Computed values

compound	case	functional	remark	⁸⁹Y hyperfine A-tensor eigenvalue of smallest magnitude [MHz]	intermediate-magnitude principal component of A(⁸⁹Y) [MHz]	largest-magnitude principal component of A(⁸⁹Y) [MHz]
AlN	N_i-Y_Al associate, charge +1, spin 1, about C1 symmetry, nucleus: Y with 6 N at 2.14 to 2.64 Å, part of the defect, 2.31 Å from the atom with the most spin	HSE06	the isotropic part lacks core polarization	2.38	8.81	9.11
cubic Y2O3	Fe_Y, charge 0, spin 5/2, on the Y site with 6 O at a mean 2.28 Å, about S6 symmetry, nucleus: Y with 6 O at 2.25 to 2.32 Å, 3.44 Å from the atom with the most spin, mean of 6 alike	HSE06	hardly checked against measurements for such a metal; the isotropic part lacks core polarization	-0.43	-0.51	-0.83